Calculated properties

Ag2InF5 (Cmcm) (+1% biaxial strain in the (010) plane) was studied in GW (G₀W₀@HSE06), where its calculated band gap equals 4.6 eV.
Within WC, ZnMgPb2Te4 (Pm) is found to have a calculated band gap of 1.1 eV.
Within PBEsol, MnK2GeF6 (R-3) is found to have a calculated band gap of 1.9 eV.
SnAl2MgO6 (P-3m1) was studied in LDA, where its calculated band gap equals 0.3 eV.
Cs2LiRhF6 (P-3m1) (+2% uniaxial strain along [11-20], other dimensions held) was studied in EV93, where its calculated band gap equals 2.5 eV.
MnGe2SeTe2 (Immm) was studied in r²SCAN (remark: not the ground state), where its calculated band gap equals 0.0 eV.
carbon bisulfide (P42/mnm) ((001) in-plane biaxial strain of +2.25%) was studied in HSE06+D3, where its calculated band gap equals 4.2 eV.
potassium tetrachloroplumbate(II) (C2/m) ((001) in-plane biaxial strain of -1.6%) was studied in HSE06, where its calculated band gap equals 4.5 eV.
UPt2Sn (P63/mmc) was studied in BEEF-vdW, where its calculated band gap equals 0.0 eV. Experimentally, it has a band gap of 0 eV (ZrPt2Al type, a metal, no gap).
Ag2Mn3 (I4/mmm) was studied in HISS, where its calculated band gap equals 0.0 eV.
NiCu8In5 (Amm2) was studied in r²SCAN, where its calculated band gap equals 0.0 eV.
Within HSE06+D3(BJ), LuSe5 (Cmcm) (at a pressure of 4.5 GPa) is found to have a calculated band gap of 0.0 eV.
Nb3Ge2 (P4/mbm) was studied in LDA, where its calculated band gap equals 0.0 eV.
FeBr3 (R-3) (at 2 GPa) was studied in HISS, where its calculated band gap equals 2.9 eV.
MoCuSe3Te (Pm) was studied in r²SCAN+rVV10, where its calculated band gap equals 0.0 eV.
Within HSE06, Bi2ScKO6 (R3) (R3 atomic arrangement with 50% mixed pairs) is found to have a calculated band gap of 2.3 eV.
GaScHf6N (P3m1) was studied in r²SCAN+SOC, where its calculated band gap equals 0.0 eV.
Pd2GdSi2 (I4/mmm) (under uniaxial strain of -4.5% in the [001] direction) was studied in HSE03, where its calculated band gap equals 0.0 eV.
CaK2Cl4 (I4/mmm) (same cell size and shape as K2CaBr4) was studied in DD-PBE0, where its calculated band gap equals 7.9 eV.
Within PBEsol, CoRuW (P63/mmc) is found to have a calculated band gap of 0.0 eV.
Within MS0, PtCo (P-3m1) ((0001) in-plane biaxial strain of +1%) is found to have a calculated band gap of 0.0 eV. Experimentally, unstrained PtCo (phase not stated) has a band gap of 0 eV (metallic, no gap).
Within LAK, inverse perovskite InSc3N (at a pressure of 1.5 GPa) is found to have a calculated band gap of 0.0 eV.
Within HSE06, RhV3Ta2 (R-3m) is found to have a calculated band gap of 0.0 eV.
MoW (Cmme) was studied in r²SCAN, where its calculated band gap equals 0.0 eV.
delta-vanadium(III) nitride (at a pressure of 16 GPa) was studied in HSEsol, where its calculated band gap equals 0.0 eV. When VN (NaCl type, Fm-3m) at ambient pressure is measured, the band gap is 0 eV (a metal, no gap).
LuCoAl2 (Cmcm) was studied in r²SCAN-L, where its calculated band gap equals 0.0 eV.
Within HSE06, Ta2Mg2O7 (C2/m) is found to have a calculated band gap of 5.6 eV.
Within TASK, Ag3Cu3La2Sr (P-62m) (under uniaxial strain of +1.6% in the [11-20] direction) is found to have a calculated band gap of 0.0 eV.
Within HSE06, VCrO2 (R-3m) (spins parallel) is found to have a calculated band gap of 0.0 eV.
Within HSE06, Sr3TiSiO7 (I4mm) is found to have a calculated band gap of 3.2 eV.
C4Te6 (P21/c) was studied in LDA, where its calculated band gap equals 0.0 eV.
Within BEEF-vdW, Co4NbTi2Ge4 (Immm) ((010) in-plane biaxial strain of +1.5%) is found to have a calculated band gap of 0.0 eV.